Within HSE06 on r²SCAN geometries, an O atom (bonded to 3 In; to 4 In without the defect; 1.47 Å from the defect) at an O vacancy (charge +2; the missing O was bonded to 4 In; nearest metals In at 2.2 Å, In at 2.5 Å, In at 2.6 Å, In at 2.7 Å and In at 3.1 Å) in amorphous In-Ga-Zn oxide (In:Ga:Zn = 3:1:1) (remark: such values missed their lab check; a learned potential made the glass) is found to have a nuclear quadrupole coupling constant C_Q of ¹⁷O of -2.65 MHz.
Within r²SCAN ΔSCF on r²SCAN+rVV10 geometries, a surface Co atom (bonded to 9 Co, and to Cl and Si of the adsorbate; 0.1 Å above the adsorbate-free surface's top heavy atom; one of 2 alike) beside the adsorbed product of the step SiCl4 → SiCl3* + Cl* on clean Co(0001) (coverage 1.19 × 10¹⁴ cm⁻²) (remark: its lab check passed, but had no case like this; its calibration, in a metal, may not carry over; the product may have lower forms; about the mean of a spin-split line) is found to have a BE(Co 2p3/2) relative to the Fermi edge with single-line experimental calibration of 778.28 eV.
A C atom (bonded to H, 2 C and Ir, and to Ir of the surface) of intact adsorbed (1,5-cyclooctadiene)(ethylcyclopentadienyl)iridium on Ir(111), with a quarter layer of O in fcc hollows (2×2) (coverage 0.98 per nm²) was studied in PBEsol ΔSCF on r²SCAN+rVV10 geometries (remark: its lab check passed, but had no case like this), where its BE(C 1s) relative to the Fermi edge with single-line experimental calibration equals 284.95 eV.
The reaction Si-N + H2 → Si-H + H-N of one molecule with one Si-N bond in amorphous Si4O5N2 (at one 1.71 Å bond picked as typical, with the attacked Si bonded to 1 O and 3 N, and the leaving N to 3 Si at angles of 113° and 119° to the bond) was studied in transition-state theory on r²SCAN+rVV10 (remark: not checked against measurements; a learned potential made the glass; may be several orders of magnitude too high; the attacked bond doesn't fully break; no tunnelling or back reaction), where its log₁₀ k (k in s⁻¹, from the reactant complex, 25 °C) equals -34.5 and its log10 of the number of reactions per bond per second at 25 °C when equilibrated with the gas at 1 bar equals -38.8.
The Mg–F complex (Mg_Si–F_i) in 4H-carborundum (4H polytype, charge 0, spin 1/2, on the quasi-cubic site of Si, about Cs symmetry, nucleus: C with 3 Si at 1.85 to 1.86 Å and 1 Mg at 2.19 Å, with the most spin) was studied in PBEsol on HSE06 geometries, where its isotropic ¹³C hyperfine coupling constant equals 37.3 MHz, its b(¹³C) (where A∥ = a + 2b) equals 43.5 MHz and its Voronoi spin population of the atom equals 0.460 electrons.
P6_3mc ZnO with a substitutional Mo_Zn concentration of 5.9×10²⁰ cm⁻³ (1.39% of Zn sites) (non-SOC calculation, ordered array of charge-neutral dopants, undoped r2SCAN cell parameters, dopant point group 3m) was studied in TASK on r²SCAN geometries (remark: the same calculation in HSE06 missed its lab check), where its computed carrier-induced bandgap shift at matched electron density (undoped host, uniform neutralising background) equals -0.061 eV, its absorption-edge blueshift for the pristine host with as many added electrons and a uniform compensating background equals 1.230 eV, its Drude effective mass of the pure host with as many conduction electrons on a homogeneous positive background equals 0.458 m_e and its bare plasma frequency ωp of the dopant-free host with equally many electrons in jellium equals 1.88 eV.
Within RPBE//rev-vdW-DF2, the loss of one H atom from adsorbed H2O to the Mo(321) surface, leaving OH* and H*, at a N(CH3)2 precoverage of 3.6 per nm² (supercell area of 1.11 nm²) (remark: any barrier to entering the layer is left out) is found to have an ETS relative to the gas-phase reactant of 0.53 eV.
Within HSE06 ΔSCF on r²SCAN geometries, a metal with a share of the trapped electrons at an O vacancy (charge 0) in amorphous In-Ga-Zn oxide (In:Ga:Zn = 1:2:1) (remark: not checked against measurements; a learned potential made the glass; some sites include a lasting rearrangement of the glass) is found to have an average In 3d binding energy shift for 17 sites occupied by In, with respect to the In average in the defect-free film of -0.39 eV, a lowest In 3d binding energy shift among 17 In sites with respect to the In average in the defect-free film of -1.02 eV, an In 3d core-level binding energy shift relative to the In average in the defect-free film (maximum over 17 sites where the atom is In) of 0.20 eV, an intersite spread in the chemical shift of the In 3d photoelectron binding energy (1σ, restricted to the 17 sites where that atom is In) of 0.36 eV, a site-averaged In 3d CLS in 3-fold oxygen coordination (3 sites, site BE minus mean In BE in the defect-free film) of -0.26 eV and a site-averaged In 3d CLS in 4-fold oxygen coordination (10 sites, site BE minus mean In BE in the defect-free film) of -0.35 eV.
2H-MoS2:Hf (P63/mmc, [Hf] = 7.7×10²⁰ cm⁻³, 4.17% of Mo sites) (bulk layered material, ordered neutral dopants, lattice constants fixed at pristine r2SCAN+rVV10 values, SOC neglected) was studied in LAK on r²SCAN+rVV10 geometries (remark: not checked against measurements; its carriers just fill a band of the ordered array, and might be free in a random alloy), where its change in VBM energy due to doping, with the host atom cores as reference equals 0.125 eV, its spectral weight PKm(k) of the valence band edge state equals 87 %, its hafnium character of the valence band edge equals 2.4 %, its ΔEC on doping (host-core aligned) equals 0.043 eV, its spectral weight PKm(k) of the conduction band edge state equals 94 % and its Hf-projected weight of the conduction-band edge equals 0.3 %.
Within HSE06, the La–Y complex (La_Hf–Y_Hf) in hafnium zirconate [Pc] (polar orthorhombic phase, Hf and Zr in alternate (001) planes, charge -1, spin 1/2, about C1 symmetry, nucleus: Zr with 7 O at 2.03 to 2.28 Å, 2.07 Å from the atom with the most spin) (remark: this charge is never the stable one; the isotropic part is numerically unsure by about 3 MHz; the isotropic part lacks core polarization) is found to have an A(⁹¹Zr) principal value (smallest in magnitude) of 14.2 MHz, an A(⁹¹Zr) principal value (middle in magnitude) of 14.5 MHz and a ⁹¹Zr hyperfine interaction tensor eigenvalue of greatest magnitude of 16.5 MHz.
Bi diffusion in bulk Rh was studied in RPBE (remark: the same calculation in r2SCAN missed its lab check), where its Bi–V pair migration energy (Rh sites) equals 1.82 eV.
Within DD-r²SCAN, Zn on Si's site next to interstitial C in diamond cubic Si [Fd-3m] (net spin 0 μB at charge 0 and 1 μB at charge -1, in a metastable form at charge -1) (remark: it has rearranged away from the named sites; the same atoms are lower as another defect; such values missed their lab check) is found to have a vertical optical transition energy for electron ionization at q = -1 of 0.11 eV and a vertical PL energy, valence band hole captured by the defect at q = -1 of 1.03 eV.
outward diffusion of H at the Co/Si-terminated CoSi2(110) surface (the most weakly bound atom of an adsorbed layer of 9.9 H atoms/nm² (8 per cell), with the others left on the surface, from its most stable site 2.15 to 4.3 Å deep to that up to 2.15 Å deep) was studied in r²SCAN+rVV10 on rescaled rev-vdW-DF2 geometries (remark: not checked against measurements), where its energy barrier for the entire pathway, neglecting zero-point vibrational energy equals 0.20 eV.
Within r2SCAN, a free-standing 1.59 nm diameter [0001] nanowire of WC [P-6m2] (54 atoms per repeat, as W27C27) (remark: this method missed its lab check on elements' work functions; magnetic here, unlike the bulk, perhaps spuriously) is found to have a work function Φ of 5.05 eV.
Ga on the Zr site (Ga_Zr) in monoclinic zirconium(IV) oxide (charge +2, spin 3/2, about C1 symmetry, nucleus: O with 3 Zr at 2.09 to 2.17 Å and 1 O at 2.30 Å, 5.15 Å from the atom with the most spin) was studied in r²SCAN on HSE06 geometries (remark: a lower, rearranged state exists), where its e²qQ/h for ¹⁷O equals -4.66 MHz and its Voronoi spin population of the atom equals 0.311 electrons.
Within PBEsol, AlN, layered hexagonal, buckling suppressed by constraint, cation-site dopants Ca (8.33%) and Zr (8.33%) (film constrained in plane to the (0001) net of the wurtzite phase, equibiaxial strain -1%, alloy modeled by one Al40Ca4Zr4N48 SQS) (remark: not checked against measurements) is found to have a unit-cell parameter a of 3.181 Å and a unit-cell parameter c of 4.598 Å.